DFT (r2SCAN) run on GeIn3O6 in No. 36, (111) surface finished: E_surf = 0.46 J/m2